With ωB97M-V//ωB97X-D3(BJ), we obtain for Cl loss from ZrCl2(OH)2⁺ to give ZrCl(OH)2⁺ in the gas phase (remark: not checked against measurements) an energy change on dissociation at 0 K of 1.40 eV.
With ωB97M-V//ωB97X-D3(BJ), we obtain for the gas-phase dissociation IrMeCl3⁺ → IrMeCl2 + Cl⁺ (remark: not checked against measurements) an energy change on dissociation at 0 K of 6.35 eV.
With ωB97M-V//ωB97X-D3(BJ), we obtain for the gas-phase dissociation GeClI⁻ → GeI⁻ + Cl (remark: not checked against measurements) an energy change on dissociation at 0 K of 4.17 eV.
With ωB97M-V//ωB97X-D3(BJ), we obtain for the unimolecular dissociation pathway HONO⁻ → OH⁻ + NO in vacuum (parent molecule: nitrous acid) (remark: not checked against measurements) an energy change on dissociation at 0 K of 0.70 eV.
With ωB97M-V//ωB97X-D3(BJ), we obtain for the gas-phase dissociation AsCl2(SMe)⁺ → AsCl(SMe)⁺ + Cl (remark: not checked against measurements) an energy change on dissociation at 0 K of 1.65 eV.
Calculations on the gas-phase dissociation C6F14⁺ → n-C3F7⁺ + n-C3F7 (parent molecule: perfluorohexane) with ωB97M-V//ωB97X-D3(BJ) (remark: not checked against measurements) yield an energy change on dissociation at 0 K of 1.00 eV.
With ωB97M-V//ωB97X-D3(BJ), we obtain for the gas-phase dissociation SnH3(OMe)⁺ → SnH2(OMe) + H⁺ (remark: not checked against measurements) an energy change on dissociation at 0 K of 7.45 eV.
With ωB97M-V//ωB97X-D3(BJ), we obtain for the unimolecular decomposition of the free TaI cation to I + Ta⁺ (remark: not checked against measurements; includes a large, rough spin-orbit shift; an atom's spin-orbit lowering may be too small) an energy change on dissociation at 0 K of 2.94 eV.
Calculations on the gas-phase dissociation ZnMe2(thf)⁺ → ZnMe(thf)⁺ + CH3 (thf: tetrahydrofuran) with ωB97M-V//ωB97X-D3(BJ) (remark: not checked against measurements) yield an energy change on dissociation at 0 K of 0.40 eV.
With ωB97M-V//ωB97X-D3(BJ), we obtain for the gas-phase dissociation Ta(NtBu)Br2⁻ → TaBr2 + NtBu⁻ (remark: not checked against measurements; a ground state's spin is unsure; spin-contaminated) an energy change on dissociation at 0 K of 7.45 eV.
With ωB97M-V//ωB97X-D3(BJ), we obtain for F loss from CrO2F2⁺ to give CrO2F⁺ in the gas phase (remark: not checked against measurements; unsure, as CCSD(T) disagrees; the double hybrid and the other functionals disagree; spin-contaminated) an energy change on dissociation at 0 K of 2.82 eV.
With ωB97M-V//ωB97X-D3(BJ), we obtain for the gas-phase dissociation SnCl3(NEt2)⁺ → SnCl3 + NEt2⁺ (rearranged) (remark: not checked against measurements; the ion is at best metastable) an energy change on dissociation at 0 K of -0.50 eV.
With ωB97M-V//ωB97X-D3(BJ), we obtain for the gas-phase dissociation CF3CH2CHF2⁻ (rearranged) → CF3CH2CHF⁻ + F (parent molecule: 1,1,1,3,3-pentafluoropropane) (remark: not checked against measurements; the ion is at best metastable) an energy change on dissociation at 0 K of 3.88 eV.
Calculations on the gas-phase dissociation RhCl2Br⁻ → RhCl2⁻ + Br with ωB97M-V//ωB97X-D3(BJ) (remark: not checked against measurements; a ground state's spin is unsure) yield an energy change on dissociation at 0 K of 2.26 eV.
With ωB97M-V//ωB97X-D3(BJ), we obtain for the gas-phase dissociation SnMeI2⁻ → SnI2⁻ + CH3 (remark: not checked against measurements) an energy change on dissociation at 0 K of 2.44 eV.
Calculations on the gas-phase dissociation InMe(OMe)⁺ → InMe⁺ + OCH3 with ωB97M-V//ωB97X-D3(BJ) (remark: not checked against measurements) yield an energy change on dissociation at 0 K of 2.63 eV.
Calculations on the gas-phase dissociation InMe3(PH3)⁺ → InMe2(PH3) + CH3⁺ with ωB97M-V//ωB97X-D3(BJ) (remark: not checked against measurements) yield an energy change on dissociation at 0 K of 4.93 eV.
With ωB97M-V//ωB97X-D3(BJ), we obtain for the gas-phase dissociation GeCl3(OPh)⁺ → GeCl2(OPh)⁺ + Cl (remark: not checked against measurements) an energy change on dissociation at 0 K of 3.52 eV.
Calculations on the gas-phase dissociation CHF2CHF2⁺ → CHF2CF2⁺ + H (parent molecule: 1,1,2,2-tetrafluoroethane) with ωB97M-V//ωB97X-D3(BJ) (remark: not checked against measurements) yield an energy change on dissociation at 0 K of 1.75 eV.
With ωB97M-V//ωB97X-D3(BJ), we obtain for CoCl2(NH3)⁺ → CoCl2⁺ + NH3 (gas phase) (remark: not checked against measurements) an energy change on dissociation at 0 K of 2.53 eV.
With ωB97M-V//ωB97X-D3(BJ), we obtain for the gas-phase dissociation Mo(MeCp)⁻ → Mo + MeCp⁻ (remark: not checked against measurements) an energy change on dissociation at 0 K of 1.58 eV.
With ωB97M-V//ωB97X-D3(BJ), we obtain for the gas-phase reaction GeHF2⁻ → GeF2⁻ + H (remark: not checked against measurements) an energy change on dissociation at 0 K of 2.88 eV.
Calculations on the gas-phase dissociation Ir(CO)(CNMe)⁺ → Ir(CO) + CNMe⁺ (CNMe: methyl isocyanide) with ωB97M-V//ωB97X-D3(BJ) (remark: not checked against measurements; a ground state's spin is unsure; the ion may have a lower form) yield an energy change on dissociation at 0 K of 6.19 eV.
Calculations on Ir(CO)3⁺ → Ir(CO)2⁺ + CO (gas phase) with ωB97M-V//ωB97X-D3(BJ) (remark: not checked against measurements; a ground state's spin is unsure) yield an energy change on dissociation at 0 K of 2.15 eV.